Calculated properties

Calculations on BaMgO₄Si [I4̄] with r²SCAN yield an epitaxial strain on Ge(001) (best simple symmetry-preserving lattice match) of 2.9 %.
Calculations on ZnTh(BO3)2 [P-421m] with DFT-LDA yield a ΔHf of -2.91 eV per atom.